Computed values

When PdAu₃ (#139) is calculated with DFT-r2SCAN, the plasma frequency is 7.13 eV, the rms electron group velocity at E_F is 10.6 ×10⁵ m/s, the ρ_0λ product is 10.7 ×10⁻¹⁶ Ω m², the minimum unscreened plasma frequency is 7.03 eV, the ħω_p (max) is 7.32 eV and the product of resistivity and electron mean free path along the most favourable axis is 10.1 ×10⁻¹⁶ Ω m².

We ran DFT-r2SCAN on ScAgSb₂ (#129) and found that its mean imaginary dielectric constant ε₂ due to interband transitions at wavelengths of 800 to 2500 nm is 24.